{"formula": "scandium trialuminide (Al3Sc)", "sg": "Pm-3m, No. 221", "case": "C in an interstitial position adjacent to a Sc monovacancy", "xc": "r²SCAN", "remark": "not checked against measurements; probably only metastable against splitting into two defects", "ΔEf relative to the most stable C site (Al-rich limit set by E_f = 0 for a native defect) [eV]": 0.19, "ΔEf relative to the most stable C site (Sc-rich limit set by E_f = 0 for a native defect) [eV]": 2.78, "relative formation energy of C (most stable site = 0) at chemical potentials midway between the two limits [eV]": 1.48}
{"formula": "hafnium monocarbide (HfC)", "sg": "Fm-3m, No. 225", "case": "vacancy-mediated Fe diffusion, substitutional on the Hf site, paired with a Hf vacancy, chemical potentials limited by the elemental phases or spontaneous vacancy formation, competing compounds neglected", "xc": "optB86b-vdW on r²SCAN geometries", "remark": "the same calculation in r2SCAN missed its lab check; a lower path may be missing; diffusion in real samples may be far faster", "Hf-rich activation energy for diffusion via equilibrium vacancies [eV]": 11.22, "C-rich activation energy for diffusion via equilibrium vacancies [eV]": 9.80}